We ran DFT (PBEsol) on ZnRhZrMg in F-43m, cubic and found that its ΔHf is -0.45 eV/atom.